Calculated properties

low-density amorphous structure of InGaZnO₄ at 5.53 grams per cubic centimetre, In atom (neighbours O at 2.09, 2.17, 2.20 and 2.21 Å; nearest metal Zn at 2.85 Å; 1.83 Å from the defect) with the most spin in its sphere at an O vacancy holding one H (charge 0; as H on metal; the missing O was bonded to 3 In and 1 Zn; nearest metals In at 1.8 Å, Zn at 2.2 Å, In at 2.5 Å, In at 2.7 Å and In at 2.8 Å)
functional: DFT (r2SCAN)
remark: a learned potential made the glass; it may ionize in a larger cell; this form is never the stable one in HSE06
s-projected atomic spin population (PAW sphere): 0.081 electrons
p contribution to the atom's net spin in its projector augmented-wave (PAW) sphere: 0.072 electrons
spin-up minus spin-down d occupation in the atom's PAW sphere: 0.015 electrons